Computed values

Pb2Ge3C (Cm), at 4 GPa; hybrid DFT (HSE06); D(E) averaged from about 0.2 eV below to about 0.2 eV above E$_F$: 0.061 states/eV per atom
InPtRh$_2$ (I4/mmm); DFT (LDA); heat of formation: -0.2 eV per atom
BaSe2O6 (R3); r²SCAN+D3(BJ); highest Γ-point phonon frequency of the simulation cell: 899.8 cm-1
BeO$_3$Zn$_2$ (Imm2); DFT-PBEsol; heat of formation: -1.9 eV per atom
Ag$_2$Cl$_6$Zr (R-3); r²SCAN+D3(BJ) (remark: doubtful); electron effective mass m*: 1.66 m_e
Ge$_2$VW$_3$ (P4/mmm); DFT (r2SCAN); cell volume per atom: 15 Å3/atom
CuHfIr$_2$ (I4/mmm); PET-OMat-S (machine-learned potential); lowest Γ-point phonon frequency excluding acoustic modes (imaginary reported as negative): 103.7 cm-1
P$_2$Te (P2$_1$/m), keeping the P$_2$Se lattice; DFT (LDA); D(E) averaged from about 0.2 eV below to about 0.2 eV above E$_F$: 0.297 states/eV per atom
Al$_4$CN$_2$O (I-42m); PET-OMAD-S (machine-learned potential); mean κ$_{lat}$ (T = 300 K): 84.34 W m-1 K-1; lattice thermal conductivity perpendicular to the c axis at room temperature: 85.02 W m-1 K-1; phonon thermal conductivity along the c-axis at room temperature: 82.98 W m-1 K-1; κ$_l$,avg (300 K, no isotope scattering): 84.46 W m-1 K-1
B$_4$CCl$_6$O (R3m), at 4.5 gigapascals; PET-OMat-S+D3(BJ) (machine-learned potential) (remark: without LO-TO splitting); highest Γ-point phonon frequency: 2165 cm-1
MgSc2Co2 (Immm), at 1.5 GPa; PET-OMat-S (machine-learned potential); lowest Γ-point phonon frequency excluding acoustic modes (imaginary reported as negative): 126.9 cm-1
As$_2$La$_6$SSe$_3$ (C2), keeping the La$_6$P$_2$Se$_3$S lattice; PET-OMat-S (machine-learned potential) (remark: without LO-TO splitting); highest Γ-point phonon frequency: 228 cm-1